CdZn3S3Te (Cm), neutral Zn vacancy (site 1 of 3), 32-atom cell | r2SCAN | theoretical largest energy gap near the Fermi level 1.346 eV | theoretical occupied-unoccupied gap 0.000 eV
Ta2VO6 (P4_2/mnm), tantalum-site antimony (Sb_Ta), 1 in 8 | r2SCAN0 (remark: not the ground state; doubtful) | theoretical largest energy gap near the Fermi level 2.215 eV | theoretical occupied-unoccupied gap 2.215 eV
Ca2ScSbO6 (P2_1/c), antimony-site arsenic (As_Sb), 1 in 4 | r2SCANh | theoretical largest energy gap near the Fermi level 5.169 eV | theoretical occupied-unoccupied gap 5.169 eV
SnS (tin monosulfide) (P2_1/m) | HSE06 | theoretical largest energy gap near the Fermi level 0.666 eV | theoretical occupied-unoccupied gap 0.666 eV; vs lab value: SnS (phase not stated): band gap = 1.1 eV (indirect, bulk)
LiSrBO3 (P2_1/c), boron-site gallium (Ga_B), 1 in 4 | HSE06 | theoretical largest energy gap near the Fermi level 5.215 eV | theoretical occupied-unoccupied gap 5.215 eV; vs lab value: LiSrBO3 (P21/c): optical gap = 5.81 eV (powder, Gd-doped phosphor study, sol-gel, diffuse reflectance)
MgCN2 (magnesium cyanamide) (R-3m), magnesium-site tin (Sn_Mg), 1 in 8 | r2SCAN | theoretical largest energy gap near the Fermi level 2.471 eV | theoretical occupied-unoccupied gap 2.471 eV
MgCd3SeTe3 (Amm2), neutral tellurium vacancy (V_Te) (next to 3 Cd and 1 Mg), 32-atom cell | HSE06 | theoretical largest energy gap near the Fermi level 1.640 eV | theoretical occupied-unoccupied gap 1.640 eV
AgZrPO5 (C2/c), phosphorus-site arsenic (As_P), 1 in 4 | r2SCAN | theoretical largest energy gap near the Fermi level 3.164 eV | theoretical occupied-unoccupied gap 3.164 eV